Simulation summary

Formula, Symmetry, System, Functional, Surface energy [J/m²]
monoclinic AgCdAlTe3(010) slab, Cm, film thickness 8.9 Å, DFT (r2SCAN), 0.26
Cd6Se5Te, P31m, "(10-10) surface, 6.5 Å film", PET-OMAD-S (machine-learned potential), 0.31